Simulation summary

Calculations on Zr$_{3}$RuO (Cmcm) with r2SCAN meta-GGA yield a mean Bader atomic volume of zirconium of 15.4 Å³, a mean Bader atomic volume of ruthenium of 26.7 Å³ and a mean Bader atomic volume of oxygen of 11.1 Å³.

With r2SCAN meta-GGA, we obtain for CuF$_{3}$ (R-3c) a linear pressure coefficient of E$_{g}$ of 28.0 meV/GPa, a theoretical slope of E$_{g}$ versus the natural logarithm of volume of -1.23 eV, a theoretical direct-gap volume deformation potential a$_{V}$ of -0.57 eV, a log-log slope of magnetic moment versus volume of -0.36 and an incompressibility K of 43.9 GPa.

With r2SCAN meta-GGA, we obtain for PdAgAu (C2) an unscreened Drude plasma energy of 6.26 eV, a minimum unscreened ħω_p over polarizations of 6.16 eV, a −ε$_{1}$/ε$_{2}$ at 633 nm of 0.43, a solar absorptance of an opaque sample of 34 %, a luminous transmittance T$_{lum}$ for a 10 nm thin film of 29 % and an average imaginary part of the interband relative permittivity (800–2500 nm) of 19.

With r²SCAN+U+rVV10, we obtain for rhombohedral CrBr$_{3}$ a stiffness matrix element C$_{11}$ of 63.5 GPa, a stiffness matrix element C$_{12}$ of 16.6 GPa, a stiffness matrix element C$_{13}$ of 6.1 GPa, a stiffness matrix element C$_{33}$ of 26.8 GPa, a stiffness matrix element C$_{44}$ of 6.2 GPa and a stiffness matrix element C$_{14}$ of -0.1 GPa.

Calculations on FePtSb4 (P2/m) with r2SCAN meta-GGA yield a theoretical E$_{gap}$ with SO coupling of 0.00 eV.

Calculations on K$_{2}$ZnSi (Cmcm) with r²SCAN shifted to the HSE06 gap yield a long-wavelength refractive index of 2.90, an ε$_{∞}$ of 8.41, a n at 589 nm of 4.25, a long-wavelength refractive-index anisotropy of 0.537, an optical anisotropy Δn (589 nm) of 1.906 and an energy at which direct absorption first reaches 1 per micrometre of 1.11 eV.

With r2SCAN meta-GGA, we obtain for Ti$_{2}$IrZn (P4/mmm) a K$_{0}$ of 180 GPa.

Calculations on SrMg$_{3}$Au (P2$_{1}$/m) with r2SCAN meta-GGA yield a CIE L* of 88, an a* coordinate in CIELAB color space of 1, a b* of 1 and a chroma C* of 1.

Calculations on La$_{3}$Pd$_{8}$Ga$_{3}$ (C2/m) with r2SCAN meta-GGA yield a Pd–Ga nearest-neighbor distance of 2.52 Å and a La–Pd nearest-neighbor distance of 2.99 Å.

With r2SCAN meta-GGA, we obtain for Y$_{6}$Rh$_{2}$Sn (Immm) a CIE L* of 77, an a* coordinate in CIELAB color space of -2, a b* of 3 and a chroma C* of 4.

Calculations on Sb$_{2}$PoSe$_{2}$ (R3m) with HSE06 hybrid DFT yield a theoretical band gap of 0.66 eV.

Calculations on MgNi$_{2}$O$_{4}$ (Pbcm) with HSE06 hybrid DFT yield a maximum magnitude of the atomic-sphere moment μ(Ni) of 0.93 Bohr magnetons.

Calculations on La$_{4}$GaCBi (Cmcm) with r2SCAN meta-GGA yield a solar absorptance of an opaque sample of 54 %, a luminous transmittance T$_{lum}$ for a 10 nm thin film of 31 %, a spectral width of the hyperbolic regime of 0.00 eV and an average imaginary part of the interband relative permittivity (800–2500 nm) of 22.

Calculations on CaSb$_{10}$O$_{10}$S$_{6}$ (C2/c) with r2SCAN meta-GGA yield a number of electrons in occupied 5s states per Sb atom of 1.6, a mean energy of the filled antimony 5s states measured from the valence band edge of -7.08 eV, a number of electrons in occupied 5p states per Sb atom of 1.8, a mean energy of the filled antimony 5p states measured from the valence band edge of -3.57 eV, a number of electrons in occupied 2p states per O atom of 5.0 and a mean energy of the filled oxygen 2p states measured from the valence band edge of -3.72 eV.

With r2SCAN meta-GGA, we obtain for BaCuOsO$_{6}$ (C2) an effective electron mass in the b direction of 4.3 m_e, a m$_{e}$* at 4° from a of 4.5 m_e and an electron m* at 4° relative to the a–b plane normal of 13 m_e.

Calculations on Y$_{2}$NiSb (Amm2) with r2SCAN meta-GGA yield a formation energy from the elements of -0.80 eV per atom.